First-principles data

We ran r2SCAN on Sb diffusion by exchange with a vacancy in ScAl (Pm-3m, No. 221) (on the Sc sublattice, in a pair with one Sc vacancy) (remark: this method missed its lab check; the whole cell distorts, so it may depend on the cell's size; may not be converged with the cell's size; an upper bound) and found that its diffusion activation energy at constant vacancy concentration is 0.54 eV.

We ran RPBE on r2SCAN geometries on Mo diffusion by exchange with a vacancy in RhAl (rhodium aluminide) (Pm-3m, No. 221) (on the Rh sublattice, in a pair with one Rh vacancy) (remark: the same calculation in r2SCAN missed its lab check) and found that its diffusion activation energy at constant vacancy concentration is 3.27 eV.

We ran PBEsol on r2SCAN geometries on Sn migration by the vacancy mechanism in IrO2 (P42/mnm) (on Ir's site, paired with a vacancy of Ir) (remark: the same calculation in r2SCAN missed its lab check; a structure wasn't relaxed in its final electronic state) and found that its diffusion activation energy at constant vacancy concentration is 4.69 eV.

When K diffusion by exchange with a vacancy in ZrN (zirconium nitride) (Fm-3m, No. 225) (on the Zr sublattice, in a pair with one Zr vacancy) is calculated with RPBE on r2SCAN geometries (remark: the same calculation in r2SCAN missed its lab check), the diffusion activation energy at constant vacancy concentration is 3.88 eV.